DFT results

## monoclinic Li4SbVO6 (C2, No. 5)
DFT (PBE) results
mean distance from the V site to its 6 nearest neighbours: 2.035 Å

## TaVO5 (Pm)
DFT (LDA) results
mean distance from the V site to its 6 nearest neighbours: 1.881 Å

## monoclinic TaVO4 (P21/c, No. 14)
DFT (PBEsol) results
mean distance from the V site to its 6 nearest neighbours: 1.997 Å

## monoclinic ordered Hf0.5Zr0.5V2N3 (C2/m, No. 12)
DFT (PBEsol) results
mean distance from the V site to its 6 nearest neighbours: 2.116 Å

## Na6VWO8 (P2)
DFT (PBEsol) results
mean distance from the V site to its 6 nearest neighbours: 1.992 Å

## monoclinic HfTa2V4N7 (C2/m, No. 12)
DFT (PBE) results
mean distance from the V site to its 6 nearest neighbours: 2.156 Å

## monoclinic LiAgV2O4 (P2/m, No. 10)
DFT (PBE) results
mean distance from the V site to its 6 nearest neighbours: 2.030 Å

## monoclinic V2W3C2N3 (Pm, No. 6)
DFT (LDA) results
mean distance from the V site to its 6 nearest neighbours: 2.096 Å